surface reaction HCOOH_ads → COOH_ads + H_ads on Mo(110) with 5.3 × 10¹⁴ cm⁻² of preadsorbed Br, A = 1.12 nm²
functional: optB88-vdW//rev-vdW-DF2
remark: not checked against measurements; the layer rearranges into a higher form than its reference, and a lower one may exist
ΔE of reaction with adsorbates at infinite separation: -0.52 eV

reaction Ru(EtCp)(dmpd)* → Ru(CH3C(CH2)CHC(CH2)CH2)(EtCp)* + H* on Ru(10-15), dmpd: 2,4-dimethylpentadienyl
functional: rev-vdW-DF2
remark: this method puts whole depositions too far uphill
ΔE of reaction with adsorbates at infinite separation: -1.36 eV